Computed values

compound & case & theory & remark & shortest Hf–H distance between the molecule and an inhibitor (Hf in the molecule, H in the inhibitor) [Å] & height of the precursor Hf atom above the topmost heavy atom of the undisturbed layer [Å] & q$_{Bader}$ of the adsorbed molecule [e] \\
\hline
clean Ru(0001) surface & HfCl4 adsorbed on a full inhibitor layer of butylphosphonic acid (bound by BuPO3H2 → PC4H10O3* + ½ H2; 5.7 per nm²), less one molecule per cell,, 1.57 nm² supercell & r²SCAN+rVV10 & the reference layer relaxed to a lower form & 3.07 & 2.3 & -0.05 \\
clean W(110) surface & tetrakis(dimethylamido)hafnium adsorbed on a full inhibitor layer of ethanethiol (bound by EtSH → C2H5S* + ½ H2; 6.1 per nm²), less one molecule per cell,, 1.48 nm² supercell & r²SCAN+rVV10 & - & 3.34 & 3.4 & 0.02 \\